First-principles data

| Crystal | Symmetry | Theory | Volume [Å³/atom] |
|---|---|---|---|
| Hf2GaSi3 | R-3m | WC | 15.6 |
| Al₄N₃As | Pmm2 | DFT (PBEsol) | 12.6 |